First-principles data

With r2SCAN+rVV10, we obtain for the reaction HfCp(NMe2)3 → Hf(C5H5)(NMe2)2* + NMe2* (dissociative adsorption) on bare monoclinic HfO$_2$(-111) (surface supercell of 1.31 nm²) (remark: not checked against measurements) an energy change on going from the separated reactants to the product of -2.94 eV and a reaction energy for the lowest-energy site found, from separated reactants to product of -3.90 eV.
Calculations on Ta(CH$_3$O)$_3$(NH)(ads) → Ta(CH$_3$O)$_3$N(ads) + H(ads) on ε-TaN(10-11) (N termination) with optB88-vdW//rev-vdW-DF2 (remark: this method puts whole depositions too far uphill) yield a ΔE$_r$ (each adsorbed species calculated separately) of -0.90 eV.
With HSE06-D3(BJ)//r2SCAN+rVV10, we obtain for the reaction GeH3* + H* → GeH2* + H2(g) (elimination from an adsorbed fragment; the group's H leaves with the other site's H) at two bonded surface atoms (Si-GeH3 and Si-H) on otherwise H-terminated Si(110) (surface supercell of 1.25 nm²) (remark: not checked against measurements) a ΔE$_r$ at the best site identified, products at infinite separation of 1.63 eV.
With rev-vdW-DF2 on r2SCAN+rVV10 geometries, we obtain for the reaction Si-F + HCl → Si-Cl + HF of one molecule with one Si-F bond in amorphous fluorinated silicon oxide (SiOF) with 7 at.% fluorine (simulation cell Si$_{36}$F$_8$O$_{68}$) (one typical 1.58 Å bond, first coordination shell of the target Si: 1 × F at 1.58 Å and 3 × O at 1.60, 1.60, 1.63 Å, leaving F 1-fold coordinated by Si) (remark: the same calculation in r2SCAN+rVV10 missed its lab check on reaction energies; the glass is a bond-switching model) a reaction energy (relative to the gas-phase molecule and pristine glass, by-product in the gas phase, negative if exothermic) of 0.58 eV.
Calculations on the reaction Ir(MeCp)* + O* → Ir* + cyclo[C(CH3)(O)CHCHCHCH]* on Ir(111) with r2SCAN+rVV10//rev-vdW-DF2 (remark: this method puts whole depositions too far uphill) yield a ΔE$_r$ (each adsorbed species calculated separately) of 1.16 eV.
Calculations on the reaction cyclo[C(CH3)(O)CHCHCHCHCH]* → CH3C(O)CHCHCHCHCH* on Mo(110) with r2SCAN+rVV10//rev-vdW-DF2 (remark: not checked against measurements) yield a ΔE$_r$ (each adsorbed species calculated separately) of -0.55 eV.
Calculations on the SiH$_3$I* → SiH$_2$I* + H* step on the Si-terminated PtSi(011) slab (axes b < a < c) with r2SCAN+rVV10//rev-vdW-DF2 (remark: not checked against measurements) yield a ΔE$_r$ (each adsorbed species calculated separately) of -1.56 eV.
Calculations on the reaction LaCp3 → C15H14La* + H* (by C-H scission; LaCp3 = tris(cyclopentadienyl)lanthanum) on pristine W(110) (supercell area of 1.13 nm²) with RPBE//r2SCAN+rVV10 (remark: not checked against measurements) yield a reaction energy from the separated reactants to the adsorbed products, with the surface annealed of -1.38 eV.